First-principles data

MACE-MPA-0 (machine-learned potential) run on TiNbN2 (titanium niobium nitride) (Imma) finished: shear modulus (Hill average) = 120.4 GPa, Young's modulus (Hill average) = 316.4 GPa, highest zone-centre vibration of the computed cell = 575.3 cm⁻¹, energy relative to the P4/mmm order = -17.93 meV/atom, Poisson's ratio (Hill average) = 0.314, longitudinal speed of sound in a polycrystal = 8.051 km/s
PET-OMAD-S (machine-learned potential) run on BiSb (P63/mmc) finished: shear modulus (Hill average) = 16.95 GPa, Young's modulus (Hill average) = 45.45 GPa, energy relative to the R3m structure = 78.84 meV/atom
CHGNet 0.3.0 (machine-learned potential) run on HfTi2VO8 (hafnium titanium vanadium oxide) (Pmmm) finished: shear modulus (Hill average) = 73.74 GPa, Young's modulus (Hill average) = 199.0 GPa, Poisson's ratio (Hill average) = 0.350, longitudinal speed of sound in a polycrystal = 7.510 km/s, transverse speed of sound in a polycrystal = 3.612 km/s, elastic Debye temperature = 542.0 K
GGA-PBEsol run on In3As2Sb (P3m1) finished: shear modulus (Hill average) = 23.50 GPa, Young's modulus (Hill average) = 60.95 GPa, elastic constant C11 = 85.43 GPa, elastic constant C12 = 34.75 GPa, elastic constant C13 = 28.94 GPa, elastic constant C33 = 94.22 GPa